Simulation summary

TaW (space group #65) by LDA -> unit cell dimension a 3.183 Å, unit cell dimension b 4.540 Å, c lattice constant 4.465 Å, mass per unit volume 18.78 g/cm³, avg. NN distance rNN 2.742 Å
Pb6SSe2Te3 (space group C2) by PBE -> unit cell dimension a 7.774 Å, unit cell dimension b 13.61 Å, c lattice constant 7.782 Å, mass per unit volume 7.777 g/cm³, avg. NN distance rNN 3.025 Å, β (conventional cell) 109.7 degrees